First-principles data

formula & space group & functional & G-modulus [GPa] & elastic modulus (E) [GPa] & Poisson's coefficient ν & calculated density [g/cm^3] & bulk modulus (K) [GPa] & elastic anisotropy (universal index) \\
\hline
Sc$_2$Ba$_9$Si$_6$O$_{24}$ & R$\bar{3}$ & r2SCAN & 52.4 & 132 & 0.25 & 5.03 & 89.5 & 0.14 \\
HfCrCuS$_4$ & Cm & r2SCAN & 32.0 & 82.7 & 0.29 & 5.13 & 65.8 & 1.5 \\
TiFe2Ir & F-43m & r2SCAN & 83.2 & 219 & 0.32 & 10.9 & 200 & 0.37 \\
Zn$_4$Au$_2$Y & P4$_2$/mnm & r2SCAN & 16.6 & 47.2 & 0.42 & 10 & 101 & 4.6 \\
Ir$_5$Cr$_3$ & Amm2 & r2SCAN & 162 & 402 & 0.24 & 17 & 261 & 0.19 \\